a solute Ga atom at the [001] symmetric tilt CSL boundary Σ17(410) in fcc Cu (one solute atom per 0.79 nm²) was studied in DFT-PBEsol (remark: only its sign in r2SCAN was checked against measurements), where its Rice-Wang ΔW_sep per solute, most favorable free-surface site on either side of the fracture (< 0 embrittling) equals -0.31 eV.